formula, case, method, d(C–C) at the TS (bond formed) [angstrom], lower bound on the imaginary vibrational wavenumber of the transition state [cm^-1]
diamond (111) (H-terminated apart from the reacting site), "reaction C2H2(g) → C2H2* (addition to dangling bonds; one C atom bonds to the bare site) at a bare C atom, C-H at a neighbouring site, 0.88 nm² periodic surface cell", r²SCAN+rVV10, 2.36, 287